Computed values

Task: estimate the HSE06 result for Mg4HgS5 [R3m].
Answer: net spin moment 0.00 μB per atom

Q: What does r²SCAN give for Cr3IrN [Pm-3m]?
A: The net spin moment is 0.34 μB per atom.

Q: What does r²SCAN give for tetragonal SmZnAsO [P4/nmm] (remark: 4f moments left out)?
A: The net spin moment is 0.00 μB per atom.

Q: What does r2SCAN+rVV10 give for tetragonal BeZnGe2As4 [I-42m]?
A: The net spin moment is 0.00 μB per atom.

Q: What does r2SCAN+rVV10 give for monoclinic SnSe2 [P2_1/c]?
A: The net spin moment is 0.00 μB per atom.

Q: What does r²SCAN give for Mg3In [R-3m]?
A: The net spin moment is 0.00 μB per atom.

Q: What does r2SCAN+rVV10 give for monoclinic ScIn2Cl5 [C2/c]?
A: The net spin moment is 0.00 μB per atom.

Q: What does r²SCAN give for CsK2Ho(PO4)2 [P-3m1] (remark: 4f moments left out)?
A: The net spin moment is 0.00 μB per atom.